{"formula": "nitrogen at the asymmetric Σ75 (3 -4 0)/(2 -11 10) grain boundary with 52.2° misorientation in body-centered cubic molybdenum", "case": "lowest arrangement found, 1.34 solute atoms per nm²", "xc": "r2SCAN", "shortest N-Mo distance [Å]": 2.03, "mean Bader charge of the N solute atoms [e]": -1.48, "mean Voronoi volume of the N solute atoms [Å³]": 11.3}